1. orthorhombic Ti-Ta-Al compound Ti₅TaAl₆ (Cmmm), Al_Ti⁰ center (next to 8 Al, 1 Ta and 3 Ti), supercell size: 36 atoms: r2SCAN+SOC density of states within about 0.4 eV of the Fermi level 0.671 states/eV per atom
2. GaN (P42/mnm), Al substituting for Ga, 1 in 16: GGA-PBEsol calculated widest gap near the Fermi level 1.980 eV, calculated gap between filled and empty levels 1.980 eV [experiment: undoped GaN (P63mc): band gap 3.42 eV (direct)]